First-principles data

According to r2SCAN+D3(BJ), In3GaTeSe3 [Pm] has a volume of 30.0 A^3/atom.

At the rev-vdW-DF2 level, Ge3Te4 [R-3m] shows a N(E) within ~0.4 eV of EF of 0.538 states/eV per atom.

According to DFT-LDA, a carbon-for-sulfur substitution in V5S4 [I4/m] (site fraction 1/12) (remark: doubtful: it includes the strain energy of another functional's geometry) has a substitutional energy of 2.63 eV.

At the r2SCAN meta-GGA level, Ba6RuOsN6O [R3] shows a volume of 21.7 A^3/atom.

At the r2SCAN+D3(BJ)-ATM+SOC level, a freestanding sheet of ordered WS1.5Te0.5 [P2/m] (3-layer-thick film) (remark: doubtful) shows an ionization potential of 4.39 eV.

According to HSE06 hybrid DFT, a neutral N interstitial in CaLa2Zn [P4/mmm] (32-atom cell, from the pure elements) (remark: doubtful: it includes the strain energy of another functional's geometry) has an E_f of -2.21 eV.

At the BEEF-vdW level, a (101)-oriented ordered Ta2Ge0.5Si0.5 surface [P4/mcc] (5.9 Å thick film) (remark: doubtful: it includes the strain energy of another functional's geometry) shows a specific surface energy of 2.50 J/m2.

According to optB88-vdW, a gold-for-platinum substitution in LaPt2PdSi2 [C2/m] (site fraction 1/8) has a N(E) within ~0.4 eV of EF of 0.496 states/eV per atom.

At the r2SCAN meta-GGA level, Cr substituting for Nb in C40 NbSi2 [P6422] (16.7% Cr) shows a N(E) within ~0.4 eV of EF of 0.343 states/eV per atom.

According to MS-PBEl, a neutral nitrogen antisite on the phosphorus site in Ga4AlN4P [Imm2] (50-atom simulation cell) has a N(E) within ~0.4 eV of EF of 0.034 states/eV per atom.

At the r2SCAN+D3(BJ) level, a neutral O vacancy (next to 4 Bi) in BaBi4O6Cl2 [I4/mmm] (26-atom cell, from the pure elements) shows an E_f of 4.04 eV.

At the r2SCAN meta-GGA level, GeSc2Te4 [I-4m2] shows a volume of 29.2 A^3/atom.

According to mBEEF, the (100) surface of CdZn4Se4Te [I-4m2] (6.2 Å film) (remark: doubtful: it includes the strain energy of another functional's geometry) has a specific surface energy of 0.34 J/m2.

At the r2SCAN+rVV10 level, a manganese-for-cobalt substitution in TlCoB2O6 [R-3] (site fraction 1/4) (remark: doubtful: the cells may be in different spin or electronic states, so their differences needn't come from the stated change) shows a total spin moment ms of the cell of 14 μ_B and a maximum local spin moment of 2.975 μ_B.

At the DFT (PBEsol) level, In6PAsSb4 [P1] shows a theoretical HOMO-LUMO gap of 0.000 eV.

According to r2SCAN meta-GGA, Cr3Pd [Pm-3n] (remark: doubtful: the cells may be in different spin or electronic states, so their differences needn't come from the stated change) has a volume of 12.3 A^3/atom.